First-principles data

Compound, Symmetry, System, Theory, Density of states within about 0.4 eV of the Fermi energy [states/eV per atom]
Al5BN3As3, "P3m1, #156", "Se_{As} center (site 3 of 3), 1/12 substitution", r²SCAN+SOC, 0.100